DFT results

| Formula | Symmetry | Functional | Result |
|---|---|---|---|
| RbYbSiS4 | P212121 | r2SCAN+rVV10 | electrons per atom (filled shells, Rb 4p) 6.0; band centre from the valence band top (filled shells, Rb 4p) -9.94 eV; electrons per atom (filled shells, Yb 5d) 1.9; electrons per atom (filled shells, Yb 4f) 13.3; band centre from the valence band top (filled shells, Yb 4f) -1.49 eV; electrons per atom (filled shells, Si 3p) 2.2 |
| orthorhombic Ni2Pt2Cu | Immm, no. 71 | r2SCAN meta-GGA | electrons per atom (filled shells, Ni 3d) 8.8; band centre from the Fermi level (filled shells, Ni 3d) -2.00 eV; electrons per atom (filled shells, Pt 5d) 9.0; band centre from the Fermi level (filled shells, Pt 5d) -3.62 eV; electrons per atom (filled shells, Cu 3d) 9.7; band centre from the Fermi level (filled shells, Cu 3d) -2.68 eV |
| Mg5Ag | P4/mmm | r2SCAN meta-GGA | electrons per atom (filled shells, Ag 4d) 9.9; band centre from the Fermi level (filled shells, Ag 4d) -5.53 eV |
| monoclinic K2LiVBr6 | C2/m, no. 12 | r2SCAN+U+rVV10 | electrons per atom (filled shells, K 3p) 6.0; band centre from the valence band top (filled shells, K 3p) -12.48 eV; electrons per atom (filled shells, V 3d) 3.5; band centre from the valence band top (filled shells, V 3d) -1.59 eV; electrons per atom (filled shells, Br 4p) 5.6; band centre from the valence band top (filled shells, Br 4p) -1.73 eV |
| cubic ScRhPtCu | F-43m, no. 216 | r2SCAN meta-GGA | electrons per atom (filled shells, Sc 3d) 1.8; band centre from the Fermi level (filled shells, Sc 3d) -2.85 eV; electrons per atom (filled shells, Rh 4d) 8.5; band centre from the Fermi level (filled shells, Rh 4d) -1.99 eV; electrons per atom (filled shells, Pt 5d) 9.1; band centre from the Fermi level (filled shells, Pt 5d) -3.35 eV |
| monoclinic BiIrBr6 | C2, no. 5 | r2SCAN+rVV10 | electrons per atom (filled shells, Bi 6s) 2.0; band centre from the valence band top (filled shells, Bi 6s) -10.26 eV; electrons per atom (filled shells, Bi 6p) 2.0; electrons per atom (filled shells, Ir 5d) 7.6; band centre from the valence band top (filled shells, Ir 5d) -2.34 eV; electrons per atom (filled shells, Br 4p) 5.3 |
| tetragonal La2NiGa7 | I4_1md, no. 109 | r2SCAN meta-GGA | electrons per atom (filled shells, Ga 4s) 1.0; band centre from the Fermi level (filled shells, Ga 4s) -6.66 eV; electrons per atom (filled shells, Ga 4p) 2.1; band centre from the Fermi level (filled shells, Ga 4p) -3.41 eV |
| rhombohedral HgGe2I4 | R-3m, no. 166 | r2SCAN+rVV10 | electrons per atom (filled shells, Hg 5d) 10; band centre from the valence band top (filled shells, Hg 5d) -4.63 eV; electrons per atom (filled shells, Ge 4s) 2.0; band centre from the valence band top (filled shells, Ge 4s) -6.71 eV; electrons per atom (filled shells, Ge 4p) 1.9; electrons per atom (filled shells, I 5p) 5.1 |
| orthorhombic La3Ga3Ge2 | Cmcm, no. 63 | r2SCAN meta-GGA | electrons per atom (filled shells, Ga 4p) 2.1; band centre from the Fermi level (filled shells, Ga 4p) -2.68 eV; electrons per atom (filled shells, Ge 4s) 1.2; band centre from the Fermi level (filled shells, Ge 4s) -8.88 eV; electrons per atom (filled shells, Ge 4p) 2.8; band centre from the Fermi level (filled shells, Ge 4p) -2.84 eV |
| rhombohedral Tl3(B12H12)Cl | R-3m, no. 166 | r2SCAN meta-GGA | electrons per atom (filled shells, Tl 6s) 2.0; band centre from the valence band top (filled shells, Tl 6s) -2.74 eV; electrons per atom (filled shells, Tl 6p) 0.4; electrons per atom (filled shells, B 2p) 2.4; electrons per atom (filled shells, H 1s) 0.9; band centre from the valence band top (filled shells, H 1s) -3.12 eV |
| tetragonal EuBi2O4I | P4/mmm, no. 123 | r2SCAN meta-GGA | electrons per atom (filled shells, Eu 5d) 1.1; band centre from the valence band top (filled shells, Eu 5d) -3.24 eV; electrons per atom (filled shells, Eu 4f) 6.2; band centre from the valence band top (filled shells, Eu 4f) -1.04 eV; electrons per atom (filled shells, Bi 6s) 1.7; band centre from the valence band top (filled shells, Bi 6s) -8.63 eV |
| cubic Co13Ni16 | I-43m, no. 217 | r2SCAN meta-GGA | electrons per atom (filled shells, Co 3d) 7.7; band centre from the Fermi level (filled shells, Co 3d) -3.19 eV; electrons per atom (filled shells, Ni 3d) 8.8; band centre from the Fermi level (filled shells, Ni 3d) -2.27 eV |